1. Sr2AsCl (R-3m), +3% (0001) biaxial strain: DFT (r2SCAN) lowest q = 0 optical phonon frequency ν_opt (minus sign if imaginary) 77.27 cm⁻¹, mean high-frequency relative permittivity 4.997, isotropically averaged refractive index n(λ → ∞) 2.236
2. In3Pd2Mg (P6/mmm): hybrid DFT (HSE06) lowest q = 0 optical phonon frequency ν_opt (minus sign if imaginary) -55.55 cm⁻¹